compound; space group; theory; iron electric field gradient (Vzz) [×10²¹ V/m²]; (Vxx − Vyy)/Vzz at the Fe site
monoclinic Y3Fe2Ni4; C2/m; r²SCAN; 6.11; 0.10